1. AuSrP in I-4m2, tetragonal: r2SCAN meta-GGA lattice constant a 4.319 Å, lattice constant c 14.98 Å, density 7.497 g/cm³, mean distance to the nearest neighbour 2.697 Å, shortest distance between two atoms 2.320 Å
2. NiPd4Co3 in P-6m2, hexagonal, Ag replacing Pd (Ag_{Pd}) (site 2 of 2), 6.25% Ag: DFT (PBEsol) lattice constant a 2.648 Å, lattice constant c 16.86 Å, mean distance from the doped site to its 12 nearest neighbours 2.691 Å, change in volume per atom 0.383 %
3. Ti2Fe3Sb2 in R3m: r2SCAN meta-GGA lattice constant a 4.189 Å, lattice constant c 20.37 Å
4. Bi4ZnMgSr2 in I-4m2, tetragonal: r2SCAN meta-GGA lattice constant a 4.572 Å, lattice constant c 23.73 Å, density 7.370 g/cm³, mean distance to the nearest neighbour 3.141 Å, shortest distance between two atoms 2.915 Å